DFT results

Formula & Case & Method & Remark & Removal energy at the easiest site found, with any ligands taken from the surface [eV] \\
\hline
fluorinated anatase TiO2(101), with 5.2 terminal F and 5.2 bridging F per nm², after adsorbing 3.4 HF per nm² & removal of one surface atom as H2O(g), 1.16 nm² cell & HSE06//r²SCAN+rVV10 & not checked against measurements; a rebuilt layer, which a real surface needn't reach; an upper bound & 0.93 \\
Ge(111), with one H on each top Ge atom, after adsorbing 0.8 O per nm² & removal of one surface atom as Ge(g), 1.25 nm² cell & RPBE//r²SCAN+rVV10 & not checked against measurements; an upper bound & 5.02 \\
surface formed by adsorbing HF on bare rutile GeO$_{2}$(110) at an areal density of 5.6 nm⁻² & removal of one surface atom as H2O(g), 1.07 nm² surface cell & RPBE//r²SCAN+rVV10 & not checked against measurements; an upper bound; sensitive to the slab's thickness & 2.48 \\
bare Au(100) following iodine adsorption, 8.9 × 10¹⁴ cm⁻² I added & removal of one surface atom as AuI2(g), 1.34 nm² surface cell & RPBE//r²SCAN+rVV10 & not checked against measurements; a rebuilt layer, which a real surface needn't reach; an upper bound & 0.59 \\
I-covered Si(100) at 1.7 I atoms/nm², starting from the clean p(2×2) buckled-dimer surface & removal of one surface atom as SiI2(g), 1.18 nm² surface cell & HSE06//r²SCAN+rVV10 & not checked against measurements; an upper bound & 5.44 \\
H-capped 4H-SiC(0001) with 12.2 H per nm² swapped for Br (one H on every top Si before exchange) & removal of one surface atom as SiBr4(g), 0.98 nm² surface cell & RPBE//r²SCAN+rVV10 & not checked against measurements; a rebuilt layer, which a real surface needn't reach; an upper bound; on the hexagonally stacked one of this polytype's two terraces & -4.24 \\
Y$_{2}$O$_{3}$(111) (bixbyite phase, fluorinated, 3.1 μ-F/nm²) + 1.0 adsorbed HF/nm² & removal of one surface atom as YF3(g), 1.94 nm² surface cell & HSE06//r²SCAN+rVV10 & not checked against measurements; an upper bound & 7.30 \\
O-covered cubic TaN(100) at a coverage of 20.8 O atoms/nm², starting from the clean surface & removal of one surface atom as Ta(g), 0.77 nm² surface cell & RPBE//r²SCAN+rVV10 & not checked against measurements; a rebuilt layer, which a real surface needn't reach; an upper bound; r2SCAN+rVV10's magnetism here may be an artefact; the slab may be too thin; the starting surface has a lower form & 9.81 \\
α-Al$_{2}$O$_{3}$(1$\bar{1}$02) (initially bare) at a coverage of 4.1 HBr/nm² & removal of one surface atom as AlBr3(g), 1.22 nm² surface cell & r²SCAN+rVV10 & not checked against measurements; an upper bound & 6.46 \\
initially bare diamond(100), with symmetric dimers (2×1), after adsorbing 15.8 HF per nm² & removal of one surface atom as CF4(g), 1.01 nm² surface cell & RPBE//r²SCAN+rVV10 & not checked against measurements; an upper bound; r2SCAN+rVV10's magnetism here may be an artefact & 4.12 \\
bare Ag(111) following hydrogen adsorption, 10.4 × 10¹⁴ cm⁻² H added & removal of one surface atom as Ag(g), 0.86 nm² surface cell & rev-vdW-DF2//r²SCAN+rVV10 & not checked against measurements; an upper bound & 3.31 \\
hydroxylated MgO(111), with 13.1 bridging OH per nm², after adsorbing 2.2 HCl per nm² & removal of one surface atom as H2O(g), 0.92 nm² cell & r²SCAN+rVV10 & not checked against measurements; an upper bound & 0.92 \\
initially bare amorphous InGaZnO4, after adsorbing 7.7 HBr per nm² & removal of one surface atom as ZnBr2(g), 1.16 nm² cell & HSE06//r²SCAN+rVV10 & not checked against measurements; a rebuilt layer, which a real surface needn't reach; an upper bound; one patch of a glass that a learned potential made & 1.01 \\